formula & space group & case & functional & remark & result & expt. \\
\hline
SbAsClF7 & P-1 & - & r2SCAN+D4 & - & density 3.55 g/cm³; energy above competing phases 25 meV/atom & - \\
osmium bismuth iodide (OsBi4I2) & I4/m & - & r2SCAN+rVV10 & - & volume 34.7 Å³/atom & - \\
RhTaSi & No. 62 & - & PBE & - & shear modulus 119 GPa; Young's modulus 306 GPa & - \\
CuS & No. 166 & - & r2SCAN & - & energy of formation -0.23 eV/atom & CuS (hexagonal, P63/mmc): formation enthalpy = -53 kJ/mol \\
Al$_{4}$Os$_{3}$Ru$_{2}$Ti & No. 166 & - & r2SCAN & - & bulk modulus 243 GPa & - \\
RuMn$_{5}$O$_{8}$ & No. 12 & - & r2SCAN & - & energy of formation -1.86 eV/atom & - \\
Fe$_{5}$Tl$_{2}$O$_{9}$ & No. 164 & - & r2SCAN & - & density 6.41 g/cm³; cohesive energy 4.78 eV/atom; states at Fermi level 0.164 per eV per atom & - \\
VLi$_{3}$O$_{4}$ & No. 74 & spin polarization neglected & r2SCAN+U & - & energy of formation -2.48 eV/atom & - \\
B$_{9}$O$_{13}$Cl & No. 5 & - & r2SCAN+rVV10 & - & density 2.46 g/cm³; energy above competing phases 10 meV/atom; cohesive energy 6.62 eV/atom & - \\
Tm2S3 & P-1 & - & HSE06 & 4f levels left out & calculated least direct gap 3.23 eV & - \\
AlLiCs$_{2}$P$_{2}$ & No. 115 & - & r2SCAN+rVV10 & - & volume 26.0 Å³/atom & - \\
LaAcTi2O6 & R32 & - & r2SCAN & - & lead of parallel spins over the best other order 4 meV per magnetic atom & - \\